Computed values

| formula | case | method | remark | ΔE$_{vac}$ relative to the adsorbate-free surface [eV] |
|---|---|---|---|---|
| clean Si$_{0.5}$Ge$_{0.5}$(100)-p(2×2) with buckled dimers | intact adsorbed Si2Cl6, surface concentration Γ = 0.82 nm⁻² | r2SCAN on r2SCAN+rVV10 geometries | one random arrangement of the alloy; at best metastable, as a reacted form is lower | 0.43 |
| β-Si$_{3}$N$_{4}$ (10-10) facet functionalized with NH$_{2}$ at 4.5/nm² and NH at 4.5/nm² | intact adsorbed AlCl3, surface concentration Γ = 0.76 nm⁻² | r2SCAN on r2SCAN+rVV10 geometries | - | 1.36 |
| hydroxyl-covered (0001) face of alpha-Al$_{2}$O$_{3}$ bearing 15.3 bridged OH groups per square nanometre | intact adsorbed SiMe3(OMe), surface concentration Γ = 0.73 nm⁻² | r2SCAN on r2SCAN+rVV10 geometries | - | -0.21 |
| bare (-111) surface of monoclinic HfO$_{2}$ | intact adsorbed MoOCl4, surface concentration Γ = 0.76 nm⁻² | r2SCAN on r2SCAN+rVV10 geometries | - | 0.69 |
| bare (-111) surface of monoclinic ZrO$_{2}$ | adsorbed product of the step WF5* → WF4* + F* (earlier: WF6 dissociates at its bond to F), surface concentration Γ = 0.75 nm⁻² | r2SCAN on r2SCAN+rVV10 geometries | the product may have lower forms | 0.85 |
| AlN(0001) with 0.75 F per top-layer Al atom | intact adsorbed AlMe2Cl, surface concentration Γ = 1.00 nm⁻² | r2SCAN on r2SCAN+rVV10 geometries | the slab has an unscreened polarization field; at best metastable, as a reacted form is lower; a bond of the surface opens | 0.00 |
| Si(100)-(2×1), with one F on each dimer atom | reacted SF6 (split into F4S (with no bond to the surface) and 2 × F (on Si)), coverage 0.85 per nm² | r2SCAN on r2SCAN+rVV10 geometries | other products may be lower | -0.24 |
| hydroxylated hexagonal La2O3(0001), with 10.0 OH per nm² | reacted HCl (split into Cl (on La) and H (on O)), coverage 0.83 per nm² | r2SCAN on r2SCAN+rVV10 geometries | one of several forms of this termination; the surface is metastable, as it has a lower form; other products may be lower | 0.77 |
| adsorbate-free Ge(100) with buckled Ge-Ge dimers in a p(2×2) arrangement | adsorbed product of the step SiH(NMe2)3 → SiH(NMe2)2* + NMe2*, surface concentration Γ = 0.78 nm⁻² | r2SCAN on r2SCAN+rVV10 geometries | the product may have lower forms | -1.17 |
| (0001) face of wurtzite-structure ZnO after hydroxylation, carrying 5.6 OH bridges per nm² | adsorbed product of the step O-H* + ZnMe2 → O-ZnMe* + CH4, surface concentration Γ = 0.92 nm⁻² | r2SCAN on r2SCAN+rVV10 geometries | the slab has an unscreened polarization field; the product may have lower forms | 0.97 |
| α-cristobalite SiO$_{2}$(101) surface with 4.9 single silanol groups per nm² | reacted atomic N (turned into NH (with H from the slab, on O)), surface concentration Γ = 0.61 nm⁻² | r2SCAN on r2SCAN+rVV10 geometries | other products may be lower | -0.08 |
| pristine GaN(10-10) | intact adsorbed iPrOH, surface concentration Γ = 1.01 nm⁻² | r2SCAN on r2SCAN+rVV10 geometries | at best metastable, as a reacted form is lower | -0.63 |